When CsCeCdSe<sub>3</sub> in Cmcm, orthorhombic is calculated with vdW-DF2, the theoretical smallest valence-to-conduction band separation at the same k-point is 0.57 eV. Measurements on it find a band gap of 2.4 eV (orthorhombic).

When magnesium thiogallate in C2/c, monoclinic is calculated with HSE06+D3, the theoretical smallest valence-to-conduction band separation at the same k-point is 3.37 eV.

We ran CAM-B3LYP on Bi12SiO20 in I23 (on the r2SCAN structure) and found that its theoretical smallest valence-to-conduction band separation at the same k-point is 6.79 eV.

We ran PBE0 on wurtz-stannite copper zinc silicon sulfide and found that its theoretical smallest valence-to-conduction band separation at the same k-point is 3.35 eV. Experiment gives Cu2ZnSiS4 (Pmn21) a smallest direct gap of 3.32 eV (wurtz-stannite, 300 K).

When zinc-blende InP in F-43m (on the r2SCAN+rVV10 structure) is calculated with TASK, the theoretical smallest valence-to-conduction band separation at the same k-point is 1.84 eV. Experimentally, it has a band gap of 1.35 eV (300 K).

We ran vdW-DF3-opt2 on farringtonite magnesium phosphate and found that its theoretical smallest valence-to-conduction band separation at the same k-point is 5.11 eV.

We ran r2SCANh on layered perovskite strontium pyroniobate in Cmc2<sub>1</sub>, orthorhombic and found that its theoretical smallest valence-to-conduction band separation at the same k-point is 4.24 eV. As measured, it has a band gap of 3.9 eV (layered perovskite).

We ran HSE06 with spin-orbit coupling on rock salt rubidium bromide in Fm-3m, cubic (geometry: r2SCAN-rVV10) and found that its theoretical smallest valence-to-conduction band separation at the same k-point is 5.36 eV. In experiments on it, the band gap is 7.4 eV (rocksalt).

When Na6Si3OS8 in P21/c (on the r2SCAN structure) is calculated with PBE0, the theoretical smallest valence-to-conduction band separation at the same k-point is 5.39 eV.

When Cs<sub>2</sub>ZnSn<sub>3</sub>Se<sub>8</sub> in P2<sub>1</sub>2<sub>1</sub>2<sub>1</sub>, orthorhombic is calculated with HSE06, corrected for spin-orbit coupling (remark: it relaxed far from the starting structure), the theoretical smallest valence-to-conduction band separation at the same k-point is 2.30 eV. As measured, it has a band gap of 2.12 eV (orthorhombic).

We ran r2SCANh on α-calcium tetraborate and found that its theoretical smallest valence-to-conduction band separation at the same k-point is 7.32 eV.

When Ba<sub>2</sub>V<sub>2</sub>Te<sub>2</sub>O<sub>11</sub> in P2<sub>1</sub>/m, monoclinic is calculated with BLYP, the theoretical smallest valence-to-conduction band separation at the same k-point is 3.24 eV.